[r2SCAN+rVV10] Th₄Ge₃Bi [Pmmm, no. 47]: modulus of rigidity (G) = 49 GPa, Young's modulus of elasticity = 125 GPa
[r2SCAN] Zr₃TiN₅ [Cm, no. 8]: modulus of rigidity (G) = 120 GPa, Young's modulus of elasticity = 303 GPa
[r2SCAN+rVV10] ThZrBi [I4/mmm, no. 139]: modulus of rigidity (G) = 35 GPa, Young's modulus of elasticity = 94 GPa
[r2SCAN] Ti₂FeZn₂ [I4/mmm, no. 139]: modulus of rigidity (G) = 57 GPa, Young's modulus of elasticity = 148 GPa
[r2SCAN] K₃Er₂RhS₆ [C2/m, no. 12]: modulus of rigidity (G) = 29 GPa, Young's modulus of elasticity = 74 GPa
[r2SCAN+rVV10] Ag₂GeS₃ [Cc, no. 9]: modulus of rigidity (G) = 17 GPa, Young's modulus of elasticity = 45 GPa
[r2SCAN] Ag2CdSiSeS3 [Cm]: modulus of rigidity (G) = 16 GPa, Young's modulus of elasticity = 45 GPa
[r2SCAN] CsBa₂LaGe₄ [Pmmn, no. 59]: modulus of rigidity (G) = 17 GPa, Young's modulus of elasticity = 42 GPa
[r2SCAN] LiCu₄In [F4̄3m, no. 216]: modulus of rigidity (G) = 25 GPa, Young's modulus of elasticity = 70 GPa
[r2SCAN+U+rVV10] Cu₂WO₄ [C2/c, no. 15]: modulus of rigidity (G) = 36 GPa, Young's modulus of elasticity = 94 GPa
[r2SCAN+rVV10] Rb₄Sn₂Te₇ [C2/c, no. 15]: modulus of rigidity (G) = 6 GPa, Young's modulus of elasticity = 17 GPa
[r2SCAN] Ti₄WC₄N [P6₃/mmc, no. 194]: modulus of rigidity (G) = 216 GPa, Young's modulus of elasticity = 522 GPa
[PBEsol] tetragonal Nb₅Ge₃: modulus of rigidity (G) = 105 GPa, Young's modulus of elasticity = 268 GPa
[r2SCAN] Na7ZnAlSi3O12 [P1]: modulus of rigidity (G) = 36 GPa, Young's modulus of elasticity = 93 GPa
[r2SCAN+rVV10] Rb3NbTeS3 [Pnma]: modulus of rigidity (G) = 7 GPa, Young's modulus of elasticity = 19 GPa
[r2SCAN] ZnO [Cmmm, no. 65]: modulus of rigidity (G) = 45 GPa, Young's modulus of elasticity = 124 GPa [measured: ZnO (P63mc): shear modulus 45.5 GPa (single crystal, 298 K), Young's modulus 123 GPa (298 K, isotropic average from single-crystal elastic constants)]